DFT results

Co_4 cluster on the clean Ta-terminated θ-TaN(0001) surface, minimum-energy piled-up or vertical arrangement
functional: DFT (PBEsol)
shortest Co-Co distance within the cluster: 2.25 Å
shortest distance to a surface Ta atom: 2.44 Å
net Bader charge on the cluster: -1.38 e
net Hirshfeld spin moment on the cluster: 4.9 μB
adhesion energy against the free cluster frozen in this shape (positive if bound): 11.74 eV

aqueous conversion of [NbOCl2(OH)2(H2O)]⁻ (distorted octahedral, singlet) to [NbOCl2(OH)2]⁻ (square pyramidal, singlet), any H2O consumed or released counted as liquid water
functional: PBE0-D3(BJ)/SMD//B3LYP-D4 with no outer waters
remark: not checked against measurements
standard Gibbs energy change at 25 °C: 2.2 kJ/mol

Al-substituted anatase TiO2 with 2 Al on the Ti sublattice and 1 vacancy on the O sublattice per 8 f.u., lowest arrangement found, (101) film at -2% biaxial strain, space group P-1
functional: r²SCAN+rVV10
remark: not checked against measurements; the anatase cell is partly reconstructed; functionals give different space groups; for one orientation of the dopants
share of O in the valence band edge: 0.96
share of Ti in the conduction band edge: 0.97

Mo(PhEt)2 adsorbed on Mo(110) precovered with 9.1 NH per nm², 1.75 nm² cell, PhEt: ethylbenzene
functional: r²SCAN+rVV10//rev-vdW-DF2
remark: the same calculation in rev-vdW-DF2 missed its lab check on clean surfaces; the program warned about an electronic state; it binds differently on the clean surface
change in adsorption energy from the clean surface (positive if weaker): 1.45 eV

appearance of H⁺ from gaseous InHFCl under electron impact (co-products: InFCl + 2 e⁻)
functional: CCSD(T)//ωB97X-D3(BJ)
remark: not checked against measurements
thermochemical threshold energy at 0 K: 16.51 eV

doubly H-occupied O vacancy in amorphous indium gallium oxide (In/Ga = 2/1), Fermi level at the conduction band minimum (CBM), statistics over 8 possible electron trap sites
functional: r2SCAN meta-GGA
remark: a learned potential made the glass; not checked against measurements
share of sites whose stable charge is +2: 100 %

melt-quenched amorphous InGaZnO4 (quench rate 270 K/ps), O atom (bonded to 1 In, 1 Ga and 1 Zn; 3.08 Å from the defect) at an O vacancy holding one H (charge +1; as H on metal; the missing O was bonded to 1 In, 1 Ga and 2 Zn; nearest metals Ga at 1.9 Å, In at 2.2 Å, Zn at 2.3 Å, Zn at 2.5 Å and Zn at 3.6 Å)
functional: r2SCAN meta-GGA
remark: such values missed their lab check; a learned potential made the glass; includes a lasting rearrangement of the glass; the sign means little, as η is near 1
quadrupole coupling C_Q of ¹⁷O: 3.78 MHz
field-gradient asymmetry η: 0.93

amorphous HfO2 between TiN(001) electrodes with 5.2 more O per nm², Hf atom (bonded to 6 O at 1.99 to 2.24 Å and 1 Cl at 2.90 Å; bonded to the added Cl; 3.0 Å into the amorphous HfO2 from the electrode's outer plane) at Cl on N's site (in the electrode's outer plane) in a stack
functional: PBEsol ΔSCF on r²SCAN geometries
remark: atoms' shifts narrowly missed their lab check; one small model of the interface; the stack has a lower, rebuilt form; includes a wider rearrangement of the stack; atoms move off their sites; the oxide's binding energies are probably too high
difference of the Hf 4f binding energy from that of gaseous HfF4 (the solid's counted from the Fermi level, and the gas's from the vacuum level): -8.49 eV

HF-induced Si–H bond rupture in SiHF2-H in aqueous media, extra explicit waters: 3, etchant: 1 M, mechanism: associative
functional: ωB97M-V/SMD//B3LYP-D4
remark: this method missed its lab check; the change with temperature is unreliable
Gibbs energy barrier at 80 °C (largest rise from the reactants or any minimum reached first): 63.9 kJ/mol
log10 of the Eyring rate per bond in s⁻¹ (80 °C, 1 mol/L of etchant): 3.4

elementary step CH3CH* + * → CH3* + CH* on Si-terminated CoSi2(111)
functional: harmonic transition-state theory on RPBE//rev-vdW-DF2
log10 of the forward rate constant in s⁻¹ (200 °C): -7.8
log10 of the forward rate constant in s⁻¹ (300 °C): -4.1
log10 of the forward rate constant in s⁻¹ (400 °C): -1.5
log10 of the backward rate constant in s⁻¹ (300 °C, per site at unit coverages): 1.7

an O vacancy near the interface of SiO2 on Si(001) (model 2), 0.8 Å into the Si from interface 1, at a site bonded to 2 Si, Fermi level at the VBM of Si, against O2 molecules
functional: HISS
remark: one site in one model; not checked against measurements
formation energy (charge 0): 4.21 eV

the gas-phase dissociative ionization e⁻ + GeCl2(PMe3) → GeCl(PMe3) + Cl⁺ + 2 e⁻
functional: r²SCAN-D4//ωB97X-D3(BJ)
remark: not checked against measurements
thermochemical threshold energy at 0 K: 16.98 eV

molybdenite (MoS2) [P63/mmc], fluorine substituting for sulfur
functional: r²SCAN+rVV10
unpaired electrons (charge +1): 0.0
unpaired electrons (charge 0): 1
unpaired electrons (charge -1): 0.0
local moment on the F atom (charge 0, in its PAW sphere): 0.05 μB

gas-phase reaction AlEt3 + HF → AlEt2F + C2H6
functional: ωB97M(2)//PBE0-D3(BJ)
reaction enthalpy at 298 K: -204.0 kJ/mol

wurtzite-phase Ga0.67Sc0.33N (0001) layer between two grounded N-terminated WN (0001) contacts, t = 8 cation layers, ordered zigzag chains of minority cations, WN (NiAs type) strained to film, monodomain, abrupt interfaces
functional: PBEsol on r²SCAN+rVV10 geometries
remark: not checked against measurements; an electrode reconstructed
out-of-plane electric field in the film (negative if it opposes the polarization): -2.4 MV/cm

cyclo[CH2CH2CH2CH2CH]* to cyclo[CH2CH2CH2CHCH]* + H* over Ru/Si-terminated CsCl-type RuSi(110)
functional: rev-vdW-DF2
remark: this method missed its lab check
activation barrier from the adsorbed reactant: 0.57 eV

all-amorphous Al2O3-on-SiO2 stack, O atom (bonded to 3 Al at 1.72 to 1.96 Å; 3.1 Å from the defect's centre; 5.2 Å into the amorphous Al2O3 from the interface) at an O vacancy (charge -2; 4.4 Å into the amorphous Al2O3 from the interface) in a stack
functional: PBEsol ΔSCF on HSE06 geometries
remark: atoms' shifts narrowly missed their lab check; one small model of the interface; includes a wider rearrangement of the stack
core-level O 1s binding-energy shift (relative to the mean line inside the amorphous Al2O3 without the defect): -1.05 eV
initial-state part of the O 1s shift (relative to the mean line inside the amorphous Al2O3 without the defect): -0.84 eV
final-state (screening) part of the O 1s shift (relative to the mean line inside the amorphous Al2O3 without the defect): -0.21 eV

the gas-phase dissociation FeH⁺ → Fe⁺ + H
functional: ωB97M-V//ωB97X-D3(BJ)
remark: not checked against measurements; unsure, as CCSD(T) disagrees; a ground state's spin is unsure
dissociation energy at 0 K: 2.51 eV

excess Cu atom in non-crystalline InGaZnO4, charge state q = +1, electron chemical potential at midgap, average over the cells' most stable sites
functional: r²SCAN+rVV10 on r²SCAN geometries
remark: not checked against measurements; a learned potential made the glass
solution energy (against bulk Cu): -0.66 eV
solution energy (against a free Cu atom): -4.79 eV

gas-phase dissociative ionization e⁻ + Ga(acac)3 → Ga(acac)2⁺ + acac + 2 e⁻, acac: acetylacetonato
functional: r²SCAN-D4//ωB97X-D3(BJ)
remark: not checked against measurements
thermochemical threshold energy at 0 K: 8.75 eV

Si2Cl6 adsorbed on an isolated graphene sheet, molecular adsorption, coverage 0.77 nm⁻²
functional: rev-vdW-DF2//r²SCAN+rVV10
remark: not checked against measurements
adsorption energy (negative if bound): -0.46 eV

Σ59 (553)[1-10] symmetric tilt grain boundary in rock-salt TaC
functional: r2SCAN meta-GGA
remark: not checked against measurements
grain boundary energy: 2.18 J/m²
excess volume per area: 0.29 Å

bare (110) face of RuAl, Sn atom (in C6H18N3Sn; bonded to 3 N, and to Ru of the surface) of reacted Sn(NMe2)4 (split into C6H18N3Sn (on Al and Ru) and C2H6N (on Al and Ru)), at a coverage of 1.00/nm²
functional: r²SCAN ΔSCF on r²SCAN+rVV10 geometries
remark: not checked against measurements; other products may be lower
core-level Sn 3d5/2 binding-energy shift (relative to Sn bonded to 4 N in gaseous Sn(NMe2)4, after adding the adsorbate-free surface's work function): -1.42 eV
initial-state part of the Sn 3d5/2 shift (relative to Sn bonded to 4 N in gaseous Sn(NMe2)4, after adding the adsorbate-free surface's work function): 0.73 eV
final-state (screening) part of the Sn 3d5/2 shift (relative to Sn bonded to 4 N in gaseous Sn(NMe2)4, after adding the adsorbate-free surface's work function): -2.15 eV

RhAl [Pm-3m], rhodium vacancy
functional: PBEsol + dilute-defect thermodynamics
remark: not checked against measurements
effective formation energy at low temperature (stoichiometric crystal): 0.92 eV

La/Ta co-doped tetragonal ZrO2 (P42/nmc) with 3.12% La and 3.12% Ta on the cation sites, fully relaxed Zr30LaTaO64 supercell, one special quasi-random structure
functional: DFT (PBEsol)
remark: not checked against measurements
mean optical permittivity: 5.58

gas-phase reaction AlMe2(iBu) → AlMe2 + iBu
functional: CCSD(T)//PBE0-D3(BJ)
remark: not checked against measurements
bond dissociation enthalpy at 298 K: 329.2 kJ/mol

solid Cu(C14H28N3OS)2 (C14H28N3OS has SMILES CC(C)N(C(=O)N=C([S-])N(C(C)C)C(C)C)C(C)C), molecular crystal, sp. gr. P-1, Z(primitive) = 1
functional: rev-vdW-DF2
remark: this method missed its lab check on differences between like compounds
change in zero-point energy on sublimation: -4.1 kJ/mol

excess Ru atom in non-crystalline HfSiO4, charge state q = +3, electron chemical potential at midgap, average over the cells' most stable sites
functional: HSE06 on r²SCAN geometries
remark: not checked against measurements; a learned potential made the glass
solution energy (against a free Ru atom): -2.13 eV

BN [F-43m], oxygen substituting for nitrogen, charge 0, spin 1/2, about Td symmetry, nucleus: N with 4 B at 1.56 to 1.57 Å, 4.6 Å from the atom with the most spin, mean of 8 alike
functional: r²SCAN on HSE06 geometries
remark: this charge is never the stable one; may not be the lowest state of this charge; not fully relaxed; the cell is far too small for this state; in a test radical the isotropic part was over 25% off the all-electron value
isotropic ¹⁴N hyperfine coupling a: 8.90 MHz
axial ¹⁴N hyperfine coupling b (A∥ = a + 2b): 0.01 MHz

wurtzite AlN, germanium substituting for nitrogen, charge +1, spin 1, about Cs symmetry, nucleus: Al with 3 N at 1.84 to 1.87 Å and 1 Ge at 2.32 Å, 2.32 Å from the atom with the most spin, mean of 2 alike
functional: r²SCAN on HSE06 geometries
quadrupole coupling eQVzz/h of ²⁷Al: 9.46 MHz
net spin on the atom (in its Voronoi cell): 0.118 electrons

Ag [Fm-3m], O interstitial at the (111) ISF
functional: RPBE on rescaled r²SCAN geometries (VASP)
remark: not checked against measurements
segregation energy (on the lowest site in the fault, negative if bound): -0.142 eV

a single Hf adatom on Ni(111)
functional: RPBE
distance to the nearest Ni atom (at its lowest site): 2.34 Å
height above the clean surface's outermost atom (at its lowest site): 1.78 Å
Bader charge (at its lowest site): 1.09 e
magnitude of its Hirshfeld spin moment (at its lowest site): 0.17 μB
energy in the hcp hollow less that in the fcc hollow: -0.091 eV